First-principles data

- Mg$_{2}$Sc$_{6}$N (space group Fm$\bar{3}$m): PET-MAD-S 1.6 (machine-learned potential) E$_{f}$ -0.52 eV atom⁻¹